Simulation summary

We ran r2SCAN+rVV10 on the reaction GeH4(g) → GeH3* + H* (dissociative adsorption; GeH3 goes to the C atom and H to the Si atom) at the two atoms of one dimer (bare Si and bare C) on clean Si(001)-(2×1) (lateral cell area of 2.36 nm²) and found that its length of the new Ge-C bond in the product is 2.00 Å and its length of the new H-Si bond in the product is 1.49 Å.